Calculated properties

splitting of Mo(CO)₆* into Mo(CO)₅* and CO* on the (110) face of molybdenum with preadsorbed hydrogen at 11.4 × 10¹⁴ cm⁻², surface cell area 1.75 nm² by rev-vdW-DF2 (remark: this method missed its lab check on clean surfaces' barriers) → activation barrier from the adsorbed reactant 0.05 eV, energy of the transition state relative to the gas-phase reactant -3.72 eV, energy of the transition state less that on the clean surface, both relative to the gas 0.88 eV